Simulation summary

Y₂Ir₂Cu (Immm), uniaxially strained by -3% along [010]; r2SCAN; DOS near EF (about ±0.2 eV): 0.610 states/eV per atom; energy relative to the unstrained structure: 7.589 meV atom⁻¹; uniaxial stress (tension positive): -4.164 GPa